DFT-r2SCAN run on niobium arsenide [No. 109], unsupported 2.95-nm-thick nanosheet with (001) faces, made, 20-atomic-layer film with inequivalent surfaces, ordered O overlayer (8.3 atoms nm⁻²) on the Nb-terminated top side, at 300 K, current parallel to the less conductive in-plane <100> axis, atomic-sphere projection finished: share of the ballistic conductance carried by surface states (over 75% of their weight within 5 Å of the surface) = 61 %